Calculated properties

According to DFT (PBEsol), Mg3Pt6CoNi2 in C2/m has an energy of mixing from MgPt2Ni and MgPt2Co in the Cmmm structure of -1.783 meV/atom, a Poisson's ratio (Hill average) of 0.309, a longitudinal speed of sound in a polycrystal of 4.577 km/s, a transverse speed of sound in a polycrystal of 2.408 km/s and an elastic Debye temperature of 333.3 K.